With r2SCAN+rVV10, we obtain for the reaction C3H9OSi* + H2 → C3H10OSi + H* at a full inhibitor layer of (dimethylamino)trimethylsilane (bound by SiMe3(NMe2) + H* → SiC3H9* + C2H7N; 2.5 per nm²) on disordered RuO2 layer on Ru(0001), with 3.8 OH per nm² (a model of ruthenium's native oxide) (1.57 nm² cell) (remark: an unconfirmed saddle; one patch of a glass that a learned potential made; the saddle covers only part of the step; the top comes before the co-reactant splits) a q_B(reacting O, TS) from Bader charge analysis of -1.33 e.